Simulation summary

formula  functional  rate coefficient for radiative electron capture [10⁻¹³ cm³/s]
impurity atom of mercury in the Al4Ga29In3N36 lattice  HSE06 momentum matrix elements and transition energies  0.487
Hg in Al8Ga28N36  HSE06 momentum matrix elements and transition energies  0.628
impurity atom of calcium in the Al16Ga20N36 lattice  HSE06 momentum matrix elements and transition energies  0.310
impurity atom of cadmium in the Al12Ga24N36 lattice  HSE06 momentum matrix elements and transition energies  0.771